Computed values

At the PBE level, a neutral silicon monovacancy (V_Si) (site 3 of 3) in HfZrCu2Si4 [P4mm] (cell size N_atoms = 32) shows an avg. 1NN radial relaxation around the defect (+ outward, − inward) of 0.030 Å and a largest atomic shift in the host crystal of 0.046 Å.

At the LDA level, the (001) GeSi4 surface [C2/m] (slab thickness 8.3 Å, H-passivated) shows an ionization energy of 5.17 eV.

At the rSCAN level, Pd [Fm-3m] shows a density of electronic states g(E) within roughly 0.2 eV on either side of the Fermi level of 2.112 states/eV per atom and a mean Fermi velocity ⟨vF⟩ of 2.832 10⁵ m/s.

At the MACE-MPA-0 (machine-learned potential) level, neutral lithium in an interstitial position (Li_i) in BiScAl2O6 [R3] (relative to the pure elements, supercell of 40 atoms) shows an energy of formation of 1.17 eV.

At the PBE level, a neutral tungsten monovacancy (V_W) in WN [P-3m1] (cell size N_atoms = 36) shows a density of electronic states g(E) within roughly 0.4 eV on either side of the Fermi level of 0.409 states/eV per atom.

At the PBEsol level, 2H-AlN shows an ε∞ (isotropic average) of 4.563, a long-wavelength refractive index n∞ averaged over polarisation directions of 2.136 and a signed birefringence (nε − nω) of 0.054. In the lab, it shows an electronic permittivity of 4.6 and a refractive index of 2.15 (wurtzite, 300 K, infrared).

At the PBE level, Na2HgSn [F-43m] shows a density of electronic states g(E) within roughly 0.2 eV on either side of the Fermi level of 0.158 states/eV per atom and a mean Fermi velocity ⟨vF⟩ of 8.042 10⁵ m/s.

At the PBEsol level, HfTiSi4 [F222] shows a density of electronic states g(E) within roughly 0.2 eV on either side of the Fermi level of 0.352 states/eV per atom.